Calculated properties

Calculations on a Cl atom (in BClHO; bonded to B) of the adsorbed product of the step O-BCl2* + H2O → O-BCl(OH)* + HCl (earlier: BCl3 binds at O-H and loses Cl as HCl) on SiO₂(101) (α-cristobalite, single SiOH: 4.9 nm⁻²) (coverage 0.61 per nm²) with PBEsol ΔSCF on r2SCAN+rVV10 geometries (remark: not checked against measurements; the product may have lower forms) yield a core-level Cl 2p3/2 binding-energy shift (relative to Cl bonded to B in gaseous BCl3) of -1.12 eV. With RPBE ΔSCF on r2SCAN+rVV10 geometries, we obtain for a Cl atom (bonded to 3 Mo of the surface; one of 2 alike) of reacted SiCl2 (split into Si (on Mo) and 2 × Cl (on Mo)) on bare Mo(110) surface (coverage 0.89 per nm²) (remark: not checked against measurements; other products may be lower) a core-level Cl 2p3/2 binding-energy shift (relative to Cl bonded to Si in gaseous SiCl2, after adding the adsorbate-free surface's work function) of -2.26 eV. With RPBE ΔSCF on r2SCAN+rVV10 geometries, we obtain for a Cl atom (bonded to Mo, and to Ru of the surface; one of 2 alike) of intact adsorbed MoO2Cl2 on O-precovered Ru(0001) (0.25 ML, hcp sites, 2×2) (coverage 0.99 per nm²) (remark: not checked against measurements; at best metastable, as a reacted form is lower) a core-level Cl 2p3/2 binding-energy shift (relative to Cl bonded to Mo in gaseous MoO2Cl2, after adding the adsorbate-free surface's work function) of -2.99 eV. With r2SCAN ΔSCF on r2SCAN+rVV10 geometries, we obtain for a Cl atom (bonded to 3 Ir of the surface) of reacted SiCl2 (split into ClSi (on Ir) and Cl (on Ir)) on bare Ir(111) surface (coverage 0.98 per nm²) (remark: not checked against measurements; other products may be lower) a core-level Cl 2p3/2 binding-energy shift (relative to Cl bonded to Si in gaseous SiCl2, after adding the adsorbate-free surface's work function) of -1.85 eV, an initial-state part of the Cl 2p3/2 shift (relative to Cl bonded to Si in gaseous SiCl2, after adding the adsorbate-free surface's work function) of 1.69 eV and a final-state (screening) part of the Cl 2p3/2 shift (relative to Cl bonded to Si in gaseous SiCl2, after adding the adsorbate-free surface's work function) of -3.54 eV. With r2SCAN ΔSCF on r2SCAN+rVV10 geometries, we obtain for a Cl atom (bonded to Mo; one of 2 alike) of intact adsorbed MoOCl4 on bare α-Al2O3(0001) (coverage 0.73 per nm²) (remark: not checked against measurements; partly dissociated, with a bond stretched by over 18%; a bond of the surface opens; less sure, as electrons probably drifted into a level that the hole pulls down; a charge-transfer final state, so the main line may lie higher) a core-level Cl 2p3/2 binding-energy shift (relative to Cl bonded to Mo in gaseous MoOCl4) of -1.62 eV and a final-state (screening) part of the Cl 2p3/2 shift (relative to Cl bonded to Mo in gaseous MoOCl4) of -1.22 eV.